formula & symmetry & functional & bulk modulus [GPa] \\
\hline
MnS$_{4}$Se$_{2}$W$_{2}$ & Pc & r2SCAN+rVV10 & 50 \\